Simulation summary

copper germanium telluride (Cu<sub>2</sub>GeTe<sub>3</sub>) in P1 by r2SCAN+rVV10 => density of electronic states at ε<sub>F</sub> 0.19 per eV per atom
NiPtCrO<sub>6</sub> in P-31c by r2SCAN+U => density of electronic states at ε<sub>F</sub> 0.33 per eV per atom
SrMg9Al3 in C2/m by r2SCAN => density of electronic states at ε<sub>F</sub> 0.36 per eV per atom
VMn<sub>3</sub>Ni<sub>12</sub> in P4/mmm by r2SCAN => density of electronic states at ε<sub>F</sub> 0.55 per eV per atom
Mn5Ge3 in P63/mcm by r2SCAN => density of electronic states at ε<sub>F</sub> 0.41 per eV per atom
ZrNi<sub>6</sub>Al in P4/mmm by r2SCAN => density of electronic states at ε<sub>F</sub> 0.51 per eV per atom
TiPd<sub>6</sub>Al<sub>2</sub> in C2/m by r2SCAN => density of electronic states at ε<sub>F</sub> 0.44 per eV per atom
IrPtZn<sub>4</sub>Ge<sub>2</sub> in P-6m2 by r2SCAN => density of electronic states at ε<sub>F</sub> 0.17 per eV per atom